Calculated properties

Within MACE-MPA-0 (machine-learned potential), a neutral S vacancy (site 1 of 2) in Zn3S2Se (R3m) (24-atom cell, from the pure elements) is found to have an E_f of 3.71 eV. Within DFT (LDA), a neutral Mg-on-Zn antisite (Mg_Zn) in rhombohedral ordered Mg0.5Zn0.5O (R-3m) (relative to the pure elements, supercell of 28 atoms) (remark: doubtful: it includes the strain energy of another functional's geometry) is found to have an E_f of -3.00 eV. Within PBE+D3, a neutral vacancy on the Al sublattice (V_Al) (site 1 of 4) in rhombohedral ordered AlSe0.5S0.5 (R3m) (relative to the pure elements, supercell of 32 atoms) (remark: doubtful: it includes the strain energy of another functional's geometry) is found to have an E_f of 2.52 eV. Within DFT-PBE, a neutral Ge-on-Si antisite (Ge_Si) in hexagonal Ge5Si (P63mc) (48-site supercell, μ_Ge at the Ge-rich limit) is found to have an E_f of 0.18 eV. The neutral Co self-interstitial (Co_i) in orthorhombic CoNi3Si8 (Pmmm) (relative to the pure elements, supercell of 24 atoms) was studied in PET-OMat-S (machine-learned potential), where its E_f equals -0.07 eV. Within PET-MAD-S 1.6 (machine-learned potential), a neutral Ta-on-Si antisite in TaSiC2 (P63mc) (32-atom cell, from the pure elements) is found to have an E_f of 0.13 eV. A neutral S-on-Sn antisite (next to 5 S and 1 Se) in TiSn3S6Se2 (Cm) (24-atom cell, from the pure elements) was studied in MACE-MPA-0+D3(BJ) (machine-learned potential), where its E_f equals 2.86 eV. Within PBEsol+D3(BJ), a neutral Mg-on-Cd antisite (Mg_Cd) in tetragonal Mg2CdZnO4 (P4mm) (relative to the pure elements, supercell of 32 atoms) (remark: doubtful: it includes the strain energy of another functional's geometry) is found to have an E_f of -3.58 eV. The neutral Pd self-interstitial (Pd_i) in face-centered cubic palladium (relative to the pure elements, supercell of 27 atoms) was studied in RPBE (remark: doubtful: it includes the strain energy of another functional's geometry), where its E_f equals 7.31 eV. A neutral Ti vacancy in β-Ti3Au (Pm-3n) (32-atom cell, Ti-rich) was studied in DFT-PBEsol, where its E_f equals 2.68 eV. Within MACE-MPA-0 (machine-learned potential), the neutral Al self-interstitial (Al_i) in gamma-lithium aluminium oxide (relative to the pure elements, supercell of 32 atoms) is found to have an E_f of 4.07 eV. Within SevenNet-0 (machine-learned potential), a neutral Zn vacancy in MgZn2O3 (I-4m2) (30-atom cell, from the pure elements) is found to have an E_f of 5.56 eV.